compound, space group, expt., theory, elastic shear modulus [GPa], modulus of elasticity in tension [GPa]
CsTlSe, C2/m, -, r2SCAN+rVV10, 9, 22
TaWB4, P63mc, -, r2SCAN meta-GGA, 241.7, 578
Y2RhPtGa2, Pmn21, -, DFT (PBE), 34.6, 94
Cs2ScTa3O10, "Cm, no. 8", -, r2SCAN meta-GGA, 36, 93
KCaAu2P2, P-3m1, -, r2SCAN meta-GGA, 29, 74
LaTiNbO6, "Cm, no. 8", -, r2SCAN meta-GGA, 56, 148
CaTiMoO5, Pmn21, -, r2SCAN meta-GGA, 38, 97
Rb3BeCl5, "Fm-3m, no. 225", -, r2SCAN+rVV10, 9, 23
YCu2, P6/mmm, -, DFT (PBE), 22, 62
IrInSn, "F-43m, no. 216", -, r2SCAN meta-GGA, 37, 101
BiPd3O6, "Cmmm, no. 65", -, r2SCAN+rVV10, 58, 158
V2SiB2, "P-6m2, no. 187", -, r2SCAN meta-GGA, 166.3, 402
Gd2AgAu2, "Immm, no. 71", -, r2SCAN meta-GGA, 27, 73
Li2ZrSiO5, "P-1, no. 2", -, r2SCAN meta-GGA, 60.9, 144
ErFeSi, P4/nmm, -, DFT (PBE), 61, 153
Rb2CdP2O7, "P21/c, no. 14", -, r2SCAN+rVV10, 15, 40
K2SrCr2O8, "R-3m, no. 166", -, r2SCAN+rVV10, 23, 59
CsTaS3, "P212121, no. 19", -, r2SCAN+rVV10, 12, 30
Li5C3S2, "P-3m1, no. 164", -, DFT (PBE), 22, 55
Lu2HgTe4, P-3m1, -, r2SCAN+rVV10, 10, 28
CoTcO4, C2/m, -, r2SCAN+U, 84, 218
TiNb4, "I4/mmm, no. 139", -, DFT (PBE), 12, 35
Zr3Al3C5, P-6m2, "Zr3Al3C5 (P63/mmc): shear modulus = 157 GPa (ceramic), Young's modulus = 374 GPa (ceramic)", r2SCAN meta-GGA, 159, 379
Sc2ThS4, "C2/m, no. 12", -, r2SCAN meta-GGA, 43, 108
CuIn3SnP4, "R3m, no. 160", -, r2SCAN+rVV10, 19, 51
Al4CO4 (aluminum tetraoxycarbide), "Cmc21, no. 36", -, r2SCAN meta-GGA, 73.1, 186
EuMg2Sb2, "P-3m1, no. 164", -, r2SCAN+rVV10, 30.8, 75
SmRh, Pm-3m, -, DFT (PBE), 28, 77
SrOs2B2, Fddd, -, r2SCAN meta-GGA, 54, 148
ThNH, "F-43m, no. 216", -, r2SCAN meta-GGA, 76, 195
Lu7Pd2Te2, "Imm2, no. 44", -, r2SCAN meta-GGA, 34, 87
TmFeNi3B4, "Pmn21, no. 31", -, DFT (PBE), 93.9, 247